First-principles data

DFT-r2SCAN run on CsGa7 [R-3m], -1% uniaxial strain along [0001] finished: mean strain normal to the load axis = 0.120 %
DFT-PBEsol run on Ti₄MoN₅ [R-3m, rhombohedral], -1.5% uniaxial strain along [0001] finished: mean strain normal to the load axis = 0.478 %